Simulation summary

DFT (PBEsol) gives PtAl [Pnma] a DOS within ~0.4 eV of EF of 0.306 states/eV per atom and a highest Γ-point phonon frequency of the simulation cell of 322.2 cm-1.
OFR2 gives MnFeB₂ [Imm2] a cell volume per atom of 8.3 Å^3/atom.